FeAlV₆N₂ [Amm2, no. 38] / MACE-MPA-0 (machine-learned potential) / cell volume per atom 12 Å3/atom
Ti2Ru3Ni2Al3 [C2/m] / r2SCAN / cell volume per atom 13 Å3/atom
CdC₂N₂S₂ [C2/c, no. 15] / r2SCAN / cell volume per atom 19 Å3/atom
Ag3Pt4 [I4/mmm] / r2SCAN / cell volume per atom 16 Å3/atom